Compound, Space group, Method, Result
CeFe2Al8, Pbam, r2SCAN, energy of formation -0.35 eV per atom
NdPdZn, P-62m, r2SCAN, unscreened plasma energy of free electrons 3.70 eV; least unscreened plasma energy over polarisations 3.21 eV; plasmonic quality −ε1/ε2 at 633 nm 0.27; sunlight absorbed by an opaque piece 38 %; daylight through a 10 nm film 30 %; mean interband ε2 from 800 to 2500 nm 42
DyPdAs, Pnma, r2SCAN, nearest neighbours (Pd–As) 2.61 Å; nearest neighbours (Dy–As) 2.90 Å
C12H14N6Ni, P-1, r²SCAN+rVV10, "electrons per atom (filled shells, H 1s) 0.6; band centre from the valence band top (filled shells, H 1s) -6.62 eV"
CuGaSnS4, I-4, r2SCAN, quadrupole coupling size (S) 21.2 MHz; highest NQR line (S) 11.7 MHz
LiSrCoF6, P21/c, r²SCAN+U, Neel temperature 1.7 K; mean field temperature 2.3 K; Curie Weiss temperature -1.2 K; magnon bandwidth 0.36 meV; fastest magnon speed 0.14 km/s; slowest magnon speed 0.09 km/s
Ag2PuBr6, P21/c, r²SCAN+rVV10, effective density of valence states at 300 K 1.1e+20 per cm³; distance to the next valence band of its spin 0.00 eV; distance to the valence top of the other spin 0.12 eV
Pd6Bi2Te, Immm, r2SCAN, states at Fermi level with spin-orbit coupling 0.43 per eV per atom